Calculated properties

## clean amorphous Al$_2$O$_3$ surface, surface O atom (bonded to 2 Al, and to Ti of the adsorbate; 0.2 Å above the adsorbate-free surface's top heavy atom) beside intact adsorbed TiCl4, at a coverage of 0.90/nm²
r2SCAN+rVV10 results
remark: one small patch, and a learned potential made the glass; at best metastable, as a reacted form is lower
shortest O–Al bond length: 1.78 Å
largest bonded O–Al distance: 1.94 Å
O–Ti bond length to the adsorbate: 1.98 Å